Calculated properties

## cubic Ho1 Pd2 Sn1 (111) surface (Fm-3m), terminated by Ho over Pd
r²SCAN results
work function: 2.6 eV

## Mg4Ni (I4/m), (100) surface, ending in Mg over Mg
r²SCAN results
work function: 3.3 eV